{"compound": "tetragonal Ag3BiSe4", "space_group": "I-42m", "system": "mercury dopant on a silver site (site 1 of 2), 1 in 12", "method": "PBEsol", "average DOS within approximately ±0.4 eV of the Fermi level [states/eV per atom]": 0.542}
{"compound": "monoclinic Ca2Au3Sn2", "space_group": "C2/m", "system": "neutral calcium antisite on the tin site (13-fold site), 42-atom cell, from the pure elements", "method": "r2SCAN", "defect formation energy [eV]": -0.56}
{"compound": "rhombohedral CsCrTe2", "space_group": "R-3m", "method": "SevenNet-0 (machine-learned potential)", "remark": "without LO-TO splitting", "highest phonon wavenumber at q = 0 (without LO–TO splitting) [cm⁻¹]": 190}
{"compound": "(11-20) trigonal Co5Pd3 surface", "space_group": "P3m1", "system": "5.2 Å film", "method": "HSE06", "remark": "doubtful: it includes the strain energy of another functional's geometry", "surface energy σ [J m-2]": 1.60}
{"compound": "La2Zr2O7 pyrochlore", "system": "hydrogen dopant on an oxygen site (next to 4 La), 1 in 28", "method": "PBEsol", "net spin magnetic moment per cell [Bohr magnetons]": 1, "largest single-site spin moment (m_max) [Bohr magnetons]": 0.065}
{"compound": "monoclinic Ba6Ni2S3O5", "space_group": "C2", "method": "SCAN+rVV10", "net magnetic moment μ [Bohr magnetons per atom]": 0.25}
{"compound": "monoclinic CuCd2GaS4", "space_group": "Cm", "system": "neutral copper vacancy, 32-atom cell", "method": "r2SCAN+D4", "calculated largest spacing between adjacent energy levels near the Fermi level [eV]": 0.771, "calculated energy gap between occupied and unoccupied states [eV]": 0.000}
{"compound": "hexagonal ZrCu2Sn", "space_group": "P63/mmc", "system": "hafnium dopant on a zirconium site, 1 in 8", "method": "r2SCAN", "average DOS within approximately ±0.4 eV of the Fermi level [states/eV per atom]": 0.261}
{"compound": "triclinic In2GaBNP3", "space_group": "P1", "method": "TPSS", "remark": "doubtful: it includes the strain energy of another functional's geometry", "E_f [eV atom⁻¹]": -0.12}
{"compound": "Li8TeSe3O16", "space_group": "P2", "method": "SCAN", "Li2TeO4–Li2SeO4 mixing energy (P4122 endmembers as reference) [meV per atom]": 5.088}
{"compound": "rhombohedral Cr3GaTiSe8", "space_group": "R3m", "system": "neutral titanium antisite on the chromium site, 26-atom cell", "method": "r2SCAN+rVV10", "net spin magnetic moment per cell [Bohr magnetons]": 15.96, "largest single-site spin moment (m_max) [Bohr magnetons]": 2.987}
{"compound": "ThCu2P2", "space_group": "P-3m1", "system": "(11-20) surface, 7.9 Å film", "method": "r2SCAN", "ionisation energy [eV]": 3.64}
{"compound": "trigonal Hf5Zr3C8", "space_group": "P3m1", "method": "r2SCAN", "cell length a [angstrom]": 3.333, "unit-cell parameter c [angstrom]": 21.07}
{"compound": "(100) tetragonal Pb5SSe3Te surface", "space_group": "I4mm", "system": "4.3 Å film", "method": "r2SCAN", "ionisation energy [eV]": 4.97}
{"compound": "tetragonal Rh2AgSe4", "space_group": "I41/amd", "system": "iodine dopant on a selenium site, 1 in 16", "method": "HSE06", "substitution energy [eV]": 0.03}
{"compound": "Hf2BTe", "space_group": "R-3m", "system": "neutral Te vacancy, 28-atom cell", "method": "PBEsol", "average DOS within approximately ±0.4 eV of the Fermi level [states/eV per atom]": 0.418}